DFT results

We ran PBE on the Zn-Cu compound Zn7Cu3 (space group C2, #5) and found that its mean distance from the Zn site to its 12 nearest neighbours is 2.691 Å.